Computed values

Task: estimate the r2SCAN ΔSCF on r2SCAN+rVV10 geometries result for a Br atom (in Br4Hf; bonded to Hf, and to W of the surface; one of 2 alike) of reacted HfBr4 (split into Br2Hf (on W) and 2 × Br (on W)) on bare W(110) (coverage 0.88 per nm²) (remark: not checked against measurements; other products may be lower).
Answer: Br 3d5/2 XPS chemical shift referenced to Br bonded to Hf in the free HfBr4 molecule after addition of the adsorbate-free surface's work function -1.82 eV, Br 3d5/2 initial-state shift vs. Hf-bound Br in HfBr4(g), adsorbate-free surface work function added 0.57 eV and final-state relaxation contribution to the Br 3d5/2 chemical shift from bromine bonded to hafnium in the free HfBr4 molecule, vacuum-referenced by adding the adsorbate-free surface's work function -2.39 eV

Q: What does B2GP-PLYP-D3(BJ)//ωB97X-D3(BJ) give for the gas-phase dissociative electron attachment e⁻ + Al(CH2SiMe3)Cl2 → Al(CH2SiMe3)Cl⁻ + Cl (remark: not checked against measurements)?
A: The 0 K thermochemical threshold energy is 3.47 eV.

Q: What does transition-state theory on optB88-vdW//r2SCAN+rVV10 (no better than guessing on published processes) give for the initial uptake of tris(dimethylamino)silane after the inhibitor (dimethylamino)trimethylsilane (100 Pa; a layer with a one-molecule gap in each cell wherever it stays) on clean W(110) vs. a-Si3N4 bearing 4.3 NH2/nm² and 4.3 NH/nm² (precursor gas at 10 Pa) (remark: r2SCAN+rVV10 missed its lab check on sticking probabilities; first steps on ideal surfaces, not a film's selectivity; one patch of a glass that a learned potential made; the reference surface relaxed to a lower form; the slab has a lower form; this approach missed its lab check on selectivity; uptake on W(110) is rough)?
A: The log10 of the relative uptake rate on W(110) versus Si3N4 at 150 °C is 10.6, the log10 of the relative uptake rate on W(110) versus Si3N4 at 250 °C is 9.9 and the log10 of the relative uptake rate on W(110) versus Si3N4 at 350 °C is 9.3.

Q: What does r2SCAN meta-GGA give for N at the coincidence interface of Mo(110) with N-terminated WC-type TaN(0001) (area per solute 1.05 nm², supercell with 15:14 surface cells, rotation angle 0.4°, in-plane strains in TaN of 1.4% and -0.7%) (remark: not checked against measurements; an idealized interface, with no sites tried inside the TaN; the fracture surfaces are metastable)?
A: The free surface segregation energy, bulk Mo interstitial site → TaN fracture surface (negative when surface-bound) is 0.37 eV.

Q: What does HSE06 on r2SCAN+rVV10 geometries give for a 5-layer stack of WSe2 in AbA BcB CbC BcB AbA stacking (bottom-up stacking notation, uppercase anions) (remark: not checked against measurements)?
A: The valence band maximum at the Γ point with respect to the top-surface vacuum level is -5.203 eV, the layer-resolved VBM weight (layer 1, numbered bottom to top) is 5 %, the layer-resolved VBM weight (layer 2, numbered bottom to top) is 26 %, the layer-resolved VBM weight (layer 3, numbered bottom to top) is 39 %, the layer-resolved VBM weight (layer 4, numbered bottom to top) is 26 % and the layer-resolved VBM weight (layer 5, numbered bottom to top) is 5 %.

Task: estimate the B3LYP-D4/C-PCM result for the fourth transition state in the aqueous cleavage of the Si-N bond of Si(NH2)3-NHSi(OH)3 (a cluster model of silicon nitride) by water (3 further explicit waters, in pure water, associative path; at this point: H transfer).
Answer: length of the Si–N bond to the leaving group 1.972 Å and imag. freq. (abs. value) 841 cm-1

Q: What does HSE06 hybrid DFT give for a complex of a C monovacancy and an Al substitutional on Si in 4H-SiC (P63mc, No. 186) (4H polytype, charge 0, spin 1/2, on the hexagonal site of C and the quasi-cubic site of Si, about Cs symmetry, nucleus: C with 4 Si at 1.87 to 1.89 Å, 1.87 Å from the atom with the most spin)?
A: The A(¹³C) principal value (smallest in magnitude) is 14.1 MHz, the ¹³C hyperfine principal value A2 (intermediate in magnitude) is 14.3 MHz, the largest-magnitude principal component of the carbon-13 HFC tensor is 28.9 MHz and the part of the ¹³C hyperfine constant a_iso due to core-electron spin polarization is -4.27 MHz.

Q: What does rev-vdW-DF2 give for fluorite-type NbH2 (Fm-3m) (remark: not checked against measurements)?
A: The E_form is -0.25 eV/atom.

Q: What does PBE0-D3(BJ) give for gaseous AsH2(NCO)?
A: The As-H internuclear separation (center-ligand) is 1.522 Å, the As-N internuclear separation (center-ligand) is 1.851 Å, the intrinsic atomic orbital partial charge on the central arsenic is 0.43 e and the q_Bader(As), central atom is 1.14 e.

Task: estimate the HSE06 ΔSCF on r2SCAN geometries result for an O atom (neighbours In at 2.02 Å (which has 5 O), In at 2.04 Å (5 O), In at 2.15 Å (4 O); 3.19 Å from the defect) at an O vacancy (charge 0; the missing O was bonded to 2 In and 1 Ga; nearest metals In at 1.7 Å, In at 1.8 Å, Ga at 2.2 Å, In at 3.6 Å and Zn at 3.8 Å) in non-crystalline In–Ga–Zn oxide with [In]:[Ga]:[Zn] = 10:1:1 (remark: not checked against measurements; a learned potential made the glass; it may ionize in a larger cell).
Answer: O 1s core-level shift (CLS) from the mean O binding energy in the pristine film -0.56 eV

Task: estimate the PBE0-D3(BJ)//ωB97X-D3(BJ) result for the gas-phase dissociative electron attachment e⁻ + HfCp2H2 → HfCp2H⁻ + H (remark: not checked against measurements; a ground state's spin is unsure).
Answer: 0 K thermochemical threshold energy 2.75 eV

Q: What does rev-vdW-DF2 on r2SCAN+rVV10 geometries give for one triplet O2 molecule in non-crystalline SiO2 (remark: not checked against measurements; a learned potential made the glass; the search can miss sites where the gas takes an electron or reacts)?
A: The median over 5 cells of the minimum solution energy (relative to the free gas, negative if bound) is -0.25 eV.